* ZnPdBaSb2 [#129]: r²SCAN+rVV10 reflectance at a wavelength of 450 nm 46 %, reflectance at a wavelength of 550 nm 38 %, reflectance at a wavelength of 633 nm 42 %, reflectance at a wavelength of 650 nm 44 %
* MnPt5As [P4/mmm]: r2SCAN elastic stiffness constant C11 293 GPa, elastic stiffness constant C12 185 GPa, elastic stiffness constant C13 166 GPa, elastic stiffness constant C33 275 GPa, elastic stiffness constant C44 77.2 GPa, elastic stiffness constant C66 111 GPa
* AlSrB3O6F2 [#14]: r2SCAN calculated VBM–CBM gap 6.6 eV
* Mn2Pd3Sn [C2/m]: r2SCAN elastic stiffness constant C46 -20.9 GPa
* ZnIn2TiO6 [R3]: r²SCAN + SOC magnitude of the valence-band spin splitting 8 meV, conduction-band spin splitting Δc 0.00 meV
* Rh5V [#65]: r2SCAN NN V–Rh separation 2.62 Å, shortest Rh–Rh distance 2.63 Å
* La3AuZn3 [Imm2]: r2SCAN reflectance at a wavelength of 450 nm 55 %, reflectance at a wavelength of 550 nm 65 %, reflectance at a wavelength of 633 nm 66 %, reflectance at a wavelength of 650 nm 67 %
* Cs2NaFe(CN)6 [P21/c]: r2SCAN me* (15° from [100]) 16 m_0, electron effective mass along the b axis 36 m_0
* NpTl6Cl12 [#2]: r²SCAN+U absolute value of the spin moment μS at the Np site (SOC included) 2.73 Bohr magnetons
* Cu3YRb2F12 [#5]: r²SCAN shifted to the HSE06 gap n(0) 1.91, electronic contribution to the dielectric constant 3.65, 589 nm refractive index 2.75, long-wavelength Δn 0.768, double refraction for 589 nm light 2.187, lowest photon energy with direct absorption coefficient α_dir ≥ 1 μm⁻¹ 1.73 eV
* PaAg3F8 [#139]: HSE06 calculated VBM–CBM gap 4.1 eV
* Ba6Ni7F26 [Immm]: HSE06 max abs(m) in Ni atomic spheres 1.75 Bohr magnetons
* Y5Te8 [#12]: r²SCAN+rVV10 n(Y 4d) per atom summed over filled states 1.9, n(Te 5s) per atom summed over filled states 1.7, tellurium 5s band centre (filled states only, Fermi level at zero) -10.07 eV, n(Te 5p) per atom summed over filled states 4.5, tellurium 5p band centre (filled states only, Fermi level at zero) -1.59 eV
* Sn2Ga2In [#127]: r2SCAN Re εr at 633 nm wavelength -46, imaginary part of the dielectric function at 633 nm 26
* YbCoGa5 [P4/mmm]: r2SCAN reflectance at a wavelength of 450 nm 63 %, reflectance at a wavelength of 550 nm 55 %, reflectance at a wavelength of 633 nm 53 %, reflectance at a wavelength of 650 nm 53 %
* C24H26N8 [#2]: r²SCAN+rVV10 shifted to the HSE06 gap lowest photon energy with direct absorption coefficient α_dir ≥ 1 μm⁻¹ 3.85 eV, calculated offset of the absorption onset above the band gap 0.12 eV, lowest photon energy with direct absorption coefficient α_dir ≥ 10 μm⁻¹ 4.43 eV, direct contribution to the absorption coefficient at 589 nm 0.00 per μm, ideal solar cell efficiency η (thickness L = 0.5 μm, direct absorption) 0.2 %